Simulation summary

Task: estimate the DFT (r2SCAN) result for a Ga atom (bonded to 4 O; 2.48 Å from the defect) at interstitial H (charge -1; as H on metal; nearest metals Zn at 1.6 Å, Zn at 1.7 Å, Ga at 2.5 Å, Ga at 2.8 Å and In at 3.5 Å) in InGaZnO4 in the amorphous state (remark: such values missed their lab check; a learned potential made the glass; usually not the lowest form at this charge; includes a lasting rearrangement of the glass).
Answer: quadrupole interaction constant C_Q of the ⁷¹Ga nucleus 16.4 MHz and EFG asymmetry parameter η 0.78